Q: What does r2SCAN meta-GGA give for Ti$_3$Pd$_5$ [P4/mmm] (+0.8% biaxial strain parallel to (110))?
A: The softest optical mode frequency at q = 0 (negative if unstable) is 61.82 cm⁻¹.

Q: What does PET-OMat-S (machine-learned potential) give for Ag$_3$CuAl$_2$ [P3m1]?
A: The softest optical mode frequency at q = 0 (negative if unstable) is 37.54 cm⁻¹.

Task: estimate the GGA-PBEsol result for NiAuSn [I4/mmm] ([100] axis strained uniaxially by +0.75%).
Answer: softest optical mode frequency at q = 0 (negative if unstable) 62.11 cm⁻¹

Q: What does r2SCAN meta-GGA give for AgIn$_2$AsSe$_2$ [I$\bar{4}$m2]?
A: The softest optical mode frequency at q = 0 (negative if unstable) is 30.58 cm⁻¹.

Q: What does HSE06 hybrid DFT give for Ga$_2$InNSb$_2$ [Imm2]?
A: The softest optical mode frequency at q = 0 (negative if unstable) is 58.39 cm⁻¹.

Q: What does HSE06+D3 give for TlCl$_2$Br [Cm]?
A: The softest optical mode frequency at q = 0 (negative if unstable) is 35.97 cm⁻¹.

Task: estimate the r2SCAN meta-GGA result for Ba2LaRuO6 [P-1] (P = 8 GPa) (remark: not the ground state).
Answer: softest optical mode frequency at q = 0 (negative if unstable) 58.28 cm⁻¹

Q: What does GGA-PBEsol give for YScIn$_2$N$_4$ [C2/m] (-1.2% biaxial strain parallel to (001))?
A: The softest optical mode frequency at q = 0 (negative if unstable) is 119.0 cm⁻¹, the average high-frequency dielectric constant is 8.973 and the orientationally averaged refractive index in the long-wavelength limit is 2.995.

Q: What does PET-MAD-S 1.6 (machine-learned potential) give for RbCdYF6 [P312]?
A: The softest optical mode frequency at q = 0 (negative if unstable) is 69.40 cm⁻¹.

Q: What does PET-OMat-S (machine-learned potential) give for TiNiSb [P63mc]?
A: The softest optical mode frequency at q = 0 (negative if unstable) is 98.65 cm⁻¹.

Q: What does r2SCAN meta-GGA give for InGa$_2$Al$_2$P$_5$ [Imm2]?
A: The softest optical mode frequency at q = 0 (negative if unstable) is 67.12 cm⁻¹, the lattice thermal conductivity (κ$_{xx}$ + κ$_{yy}$ + κ$_{zz}$)/3 at 300 K is 32.59 W/m-K and the average κ$_L$ at 300 K (isotopically pure) is 33.28 W/m-K.

Q: What does PET-OMat-S (machine-learned potential) give for Ba$_2$Bi$_3$ [Immm]?
A: The softest optical mode frequency at q = 0 (negative if unstable) is 41.39 cm⁻¹.

Task: estimate the GGA-PBEsol result for V$_5$RhSi$_2$ [P$\bar{4}$m2].
Answer: softest optical mode frequency at q = 0 (negative if unstable) 179.2 cm⁻¹, basal-plane ρ$_e$-ph at 300 K 37.23 μΩ·cm, phonon-limited resistivity along the c axis at 300 K 39.29 μΩ·cm, λ$_{ep}$ 0.525 and electronic mean free path ℓ at 300 K 3.017 nm

Q: What does GGA-PBEsol give for CuSnPTe [R3m]?
A: The softest optical mode frequency at q = 0 (negative if unstable) is 41.49 cm⁻¹.

Task: estimate the PBEsol+SOC result for HgSnN$_2$ [I$\bar{4}$2d].
Answer: softest optical mode frequency at q = 0 (negative if unstable) 54.54 cm⁻¹

Task: estimate the rVV10 result for InSbGeTe4 [R3m] (+1% biaxial strain in the (0001) plane).
Answer: softest optical mode frequency at q = 0 (negative if unstable) -25.75 cm⁻¹